First-principles data

SiGe2N4 (Imma) / LDA (VWN) (remark: doubtful: it includes the strain energy of another functional's geometry) / energy relative to the composition-weighted average of Si3N4 and Ge3N4 in their Fd-3m forms -9.503 meV atom⁻¹
Si5GeN8 (R-3m) / TPSS (remark: doubtful: it includes the strain energy of another functional's geometry) / energy relative to the composition-weighted average of Si3N4 and Ge3N4 in their Fd-3m forms 40.90 meV atom⁻¹
Si3Ge3N8 (R-3m) / LDA (remark: doubtful: it includes the strain energy of another functional's geometry) / energy relative to the composition-weighted average of Si3N4 and Ge3N4 in their Fd-3m forms -30.05 meV atom⁻¹
SiGe5N8 (R-3m) / PBE+D3(BJ) (remark: doubtful: it includes the strain energy of another functional's geometry) / energy relative to the composition-weighted average of Si3N4 and Ge3N4 in their Fd-3m forms 3.497 meV atom⁻¹